DFT results

| formula | system | theory | remark | result |
|---|---|---|---|---|
| amorphous Ga-Zn-O with Ga:Zn = 1:5 | Zn atom (neighbours O at 1.94 and 2.13 Å; H at 1.70 Å; nearest metal Zn at 2.43 Å; 1.61 Å from the defect) at an O vacancy with one H 2.4 Å away (charge -1; as H on metal; the missing O was bonded to 4 Zn; the metals nearest to the vacant site are Zn at 1.6 Å, Zn at 1.6 Å, Zn at 1.8 Å, Zn at 2.3 Å and Zn at 3.2 Å) | HSE06 on r²SCAN geometries | such values missed their lab check; a learned potential made the glass; the structure isn't a minimum in HSE06; it may ionize in a larger cell; metals trap two of the electrons, and in HSE06 such forms are almost never as stable as charge +1 | electric quadrupole interaction constant C_Q(⁶⁷Zn) 17.1 MHz; ηQ 0.54 |
| low-density amorphous InGaZnO₄ (5.24 g/cm³) | Zn atom (neighbours O at 1.96, 1.98 and 2.03 Å; H at 1.65 Å; nearest metal In at 3.13 Å; 1.65 Å from the defect) at an O vacancy holding one H (charge -1; as H on metal; the missing O was bonded to 2 In and 1 Zn; nearest metals In at 1.5 Å, In at 1.8 Å, Zn at 2.1 Å, Ga at 3.3 Å and Zn at 3.5 Å) | DFT-r2SCAN | such values missed their lab check; a learned potential made the glass; it may ionize in a larger cell; metals trap two of the electrons, and in HSE06 such forms are almost never as stable as charge +1 | electric quadrupole interaction constant C_Q(⁶⁷Zn) 13.3 MHz; ηQ 0.55 |
| amorphous In-Zn oxide (In:Zn = 2:1) | Zn atom (bonded to 4 O; 2.03 Å from the defect) at an O vacancy (charge +2; the missing O was bonded to 3 In and 1 Zn; nearest metals Zn at 2.0 Å, In at 2.4 Å, In at 2.5 Å, In at 2.6 Å and In at 3.3 Å) | HSE06 on r²SCAN geometries | such values missed their lab check; a learned potential made the glass | electric quadrupole interaction constant C_Q(⁶⁷Zn) -21.5 MHz |
| amorphous In-Zn oxide (In:Zn = 1:1) | Zn atom (bonded to 4 O; 3.26 Å from the defect) at an O vacancy with one H 4.1 Å away (charge -1; as H on metal; the missing O was bonded to 2 In and 2 Zn; the metals nearest to the vacant site are Zn at 1.6 Å, In at 1.8 Å, In at 2.5 Å, In at 3.1 Å and Zn at 3.3 Å) | DFT-r2SCAN | such values missed their lab check; a learned potential made the glass; metals trap two of the electrons, and in HSE06 such forms are almost never as stable as charge +1 | electric quadrupole interaction constant C_Q(⁶⁷Zn) 19.6 MHz; ηQ 0.45 |
| non-crystalline In–Ga–Zn oxide with [In]:[Ga]:[Zn] = 1:1:4 | Zn atom (bonded to 4 O; 3.72 Å from the defect) at interstitial H (charge -1; as a hydroxyl; nearest metals Zn at 2.3 Å, Zn at 2.7 Å, Zn at 2.7 Å, Ga at 2.8 Å and In at 2.8 Å) | DFT-r2SCAN | such values missed their lab check; a learned potential made the glass; metals trap two of the electrons, and in HSE06 such forms are almost never as stable as charge +1; includes a lasting rearrangement of the glass | electric quadrupole interaction constant C_Q(⁶⁷Zn) -23.6 MHz; ηQ 0.52 |
| amorphous Ga-Zn-O with Ga:Zn = 1:1 | Zn atom (bonded to 4 O at 1.90 to 2.10 Å), pristine structure from quench run 8 | r²SCAN with semicore states | such values missed their lab check; a learned potential made the glass | electric quadrupole interaction constant C_Q(⁶⁷Zn) 23.2 MHz |
| amorphous In-Zn-O with In:Zn = 1:3 | Zn atom (with a share of the trapped electrons; neighbours O at 1.98, 2.03 and 2.08 Å; nearest metal Zn at 2.86 Å; 4.31 Å from the defect) at interstitial H (charge -1; as a hydroxyl; nearest metals In at 2.4 Å, In at 2.5 Å, Zn at 2.6 Å, Zn at 2.8 Å and In at 3.0 Å) | HSE06 on r²SCAN geometries | such values missed their lab check; a learned potential made the glass; it may ionize in a larger cell; metals trap two of the electrons, and in HSE06 such forms are almost never as stable as charge +1 | electric quadrupole interaction constant C_Q(⁶⁷Zn) 11.3 MHz; ηQ 0.46 |
| amorphous Ga-Zn-O with Ga:Zn = 1:2 | Zn atom (with a share of the trapped electrons; neighbours O at 2.08 and 2.21 Å; H at 1.69 Å; nearest metal Ga at 2.52 Å; 1.36 Å from the defect) at an O vacancy holding one H (charge -1; as H on metal; the missing O was bonded to 1 Ga and 2 Zn; nearest metals Zn at 1.4 Å, Ga at 1.6 Å, Zn at 2.3 Å, Zn at 3.2 Å and Zn at 3.3 Å) | LAK on r²SCAN geometries | such values missed their lab check; a learned potential made the glass; metals trap two of the electrons, and in HSE06 such forms are almost never as stable as charge +1 | electric quadrupole interaction constant C_Q(⁶⁷Zn) 25.3 MHz; ηQ 0.71 |
| amorphous In-Zn-O with In:Zn = 1:5 | Zn atom (bonded to 4 O; 2.55 Å from the defect) at interstitial H (charge +1; as a hydroxyl; nearest metals Zn at 2.4 Å, Zn at 2.5 Å, Zn at 2.5 Å, Zn at 2.6 Å and Zn at 2.6 Å) | LAK on r²SCAN geometries | such values missed their lab check; a learned potential made the glass; includes a lasting rearrangement of the glass | electric quadrupole interaction constant C_Q(⁶⁷Zn) 27.3 MHz |
| non-crystalline In–Ga–Zn oxide with [In]:[Ga]:[Zn] = 3:2:1 | Zn atom (bonded to 4 O at 1.89 to 2.05 Å), pristine structure from quench run 8 | LAK on r²SCAN geometries | such values missed their lab check; a learned potential made the glass | electric quadrupole interaction constant C_Q(⁶⁷Zn) -23.4 MHz |
| non-crystalline In–Ga–Zn oxide with [In]:[Ga]:[Zn] = 2:3:1 | Zn atom (bonded to 5 O at 1.92 to 2.27 Å), pristine structure from quench run 8 | LAK on r²SCAN geometries | such values missed their lab check; a learned potential made the glass; the sign means little, as η is near 1 | electric quadrupole interaction constant C_Q(⁶⁷Zn) -9.6 MHz |
| non-crystalline In–Ga–Zn oxide with [In]:[Ga]:[Zn] = 2:1:3 | Zn atom (bonded to 4 O; 3.12 Å from the defect) at an O vacancy holding one H (charge -1; as H on metal; the missing O was bonded to 3 In and 1 Zn; nearest metals In at 2.0 Å, In at 2.1 Å, Zn at 2.4 Å, Zn at 3.2 Å and Zn at 3.2 Å) | DFT-r2SCAN | such values missed their lab check; a learned potential made the glass; it may ionize in a larger cell; metals trap two of the electrons, and in HSE06 such forms are almost never as stable as charge +1; includes a lasting rearrangement of the glass | electric quadrupole interaction constant C_Q(⁶⁷Zn) 13.2 MHz; ηQ 0.86 |